Simulation summary

C12H4N2Se2 (No. 2) / DFT-LDA / calculated VBM–CBM gap 0.4 eV